Calculations on Ge3Si3N8 [R3] with HSE06@PBE yield a calculated E_gap of 4.44 eV. Calculations on AuInI4 [C2/m] with HSE06@PBE (remark: doubtful: the step to a band edge, which was taken from another method's bands, may not hold here) yield a calculated E_gap of 0.84 eV. Calculations on Au7Ag3Sn2Bi3 [P3m1] (at 6 GPa) with TPSS yield a calculated E_gap of 0.00 eV. Calculations on Fe3Co [Pm-3m] with LAK (remark: doubtful) yield a calculated E_gap of 0.00 eV. Calculations on GeSi2N4 [Pm] with HSE06@PBE yield a calculated E_gap of 4.86 eV. Calculations on dilithium chromate (Li2CrO4) [Cmcm] with r²SCAN yield a calculated E_gap of 2.78 eV. Calculations on NiCu [Pmmn] with PW91 yield a calculated E_gap of 0.00 eV. Calculations on Bi3SbTe6 [R3m] with r²SCAN+D4 yield a calculated E_gap of 0.35 eV. With LDA, we obtain for a sheet of HfZrSe4 (on the lattice of HfZrS4) a calculated E_gap of 0.00 eV. With HSE, we obtain for AlBAs2 [R3m] a calculated E_gap of 1.21 eV. With RPBE, we obtain for ordered Zr0.5Ti0.5Si [Pmn2_1] (+0.5% biaxial strain in the (001) plane) a calculated E_gap of 0.00 eV. Calculations on LaAlGa2O6 [R3] (on the lattice of InAlGa2O6) with r²SCAN yield a calculated E_gap of 4.24 eV. With PBE0@PBE, we obtain for InGa5P6 [P3m1] (+1.8% shear strain between [1-100] and [11-20]) a calculated E_gap of 2.31 eV. With B3LYP, we obtain for ordered Mg0.375Cd0.5Hg0.125Se [Pm] a calculated E_gap of 2.25 eV. With GGA-PBE, we obtain for RhAl2 [P4/mmm] a calculated E_gap of 0.00 eV. Calculations on Hf4Al3C6 [P6_3/mmc] with r²SCAN yield a calculated E_gap of 0.00 eV. Calculations on cubic strontium zirconium trioxide [Pm-3m] (at 7.5 GPa) with GW (G0W0@PBE) yield a calculated E_gap of 5.01 eV. Calculations on Pt2Co3Si10 [R-3m] with GGA-PBEsol yield a calculated E_gap of 0.00 eV. With GGA-PBEsol, we obtain for NbW4 [Fmmm] (-3% uniaxial strain along [010], other dimensions held) a calculated E_gap of 0.00 eV. Calculations on NbSnS4 [P-6m2] with PBEsol+SOC yield a calculated E_gap of 0.00 eV. Calculations on ordered Ba0.5Ca0.5TiO3 [P4/mmm] (+1.5% biaxial strain in the (001) plane) with HSE06+D3(BJ) yield a calculated E_gap of 3.25 eV. With GGA-PBEsol, we obtain for Ti4Co7Ge3Si3 [R3m] (-1% biaxial strain in the (0001) plane) a calculated E_gap of 0.00 eV. Calculations on PdIrGeSi [Pm] with GGA-PBE yield a calculated E_gap of 0.00 eV. With HSE06@PBE, we obtain for 6H-ZnS [P63mc] (-4.5% uniaxial strain along [0001], other dimensions held) a calculated E_gap of 3.25 eV. Experimentally, unstrained ZnS (6H, P63mc) has a band gap of 3.84 eV. With GGA-PBE, we obtain for BaMn2Bi2 [I4/mmm] (+3.6% biaxial strain in the (100) plane, other dimensions held) a calculated E_gap of 0.21 eV. With vdW-DF, we obtain for In2PBi [R3m] a calculated E_gap of 0.00 eV. Calculations on Cu3In2AlO6 [C2/m] with GGA-PBE yield a calculated E_gap of 0.65 eV. With GGA-PBE, we obtain for Ti2TaVO8 [Pmm2] (+3% shear strain between [100] and [001]) a calculated E_gap of 0.00 eV. Calculations on Pb6S3SeTe2 [P2/m] (+3% biaxial strain in the (001) plane) with HSE06@PBE yield a calculated E_gap of 0.46 eV. Calculations on GeHf3O8 [Pmmm] with PW91 yield a calculated E_gap of 1.27 eV. With HSE06@PBE, we obtain for ordered Sn0.5Si0.5O2 [C222_1] (+2% biaxial strain in the (001) plane) a calculated E_gap of 4.88 eV. Calculations on cubic perovskite barium metatitanate (-2% biaxial strain in the (111) plane) with GW (G0W0@PBEsol) yield a calculated E_gap of 3.13 eV. In experiments on unstrained BaTiO3 (Pm-3m), the band gap is 3.41 eV (thermal gap from high-temperature equilibrium conductivity (above 600 C), conductivity minimum vs PO2).